Crystal; Symmetry; Functional; Remark; Formation enthalpy [eV/atom]; measured
Ga7P4As3; R3m; r2SCAN; -; -0.5; -
F2 Xe1; Fm-3m; HSE06+D3(BJ); doubtful: it includes the strain energy of another functional's geometry; 0.7; F2 Xe1 (solid, I4/mmm): formation enthalpy -39.2 kcal/mol, or -0.567 eV/atom (298 K)
In2 La1 Mg1 Pd4; R-3m; mBEEF; doubtful: it includes the strain energy of another functional's geometry; -0.8; -
Co3 Fe1 Ni6 Pt4; Pm; r²SCAN+rVV10; -; 0.0; -
Mo1 S6 Sn1 Ta1; Cm; r²SCAN+SOC; doubtful: it includes the strain energy of another functional's geometry; -0.8; -
Co5 Mn1 Sb1; P4/mmm; r2SCAN; doubtful: it relaxed to a cell whose proportions differ from the given one's by over 8%; 0.2; -
RhGa2; Fm-3m; LDA; -; -0.4; -
Cd1 S4 Si1 Tl2; I-42m; HSE06; doubtful: it includes the strain energy of another functional's geometry; -0.6; -
Cs3 F6 Rh1; C2/m; PBEsol; -; -2.3; -
Al2 Cd1 Zr1; P4/mmm; HSE06; -; -0.4; -
Ba1 Sr2 Te4 Zn1; P2/m; MACE-MPA-0 (machine-learned potential); -; -1.2; -
PdAu2Sn4; R-3m; N12; -; -0.2; -